Crystal & Case & Method & Remark & Transition level above valence band of amorphous InGa3Zn2O8 (+1/0) [eV] \\
\hline
oxygen vacancy (V_O) close to the interface between amorphous HfO$_2$ and amorphous InGa$_3$Zn$_2$O$_8$ & 4.1 Å from interface 1 in a-InGa$_3$Zn$_2$O$_8$, coordinated by 1 Ga and 2 In & TASK & one site in one model; a metastable level in HSE06; the glass itself may hold the carrier; the same calculation in HSE06 missed its lab check & 1.87 \\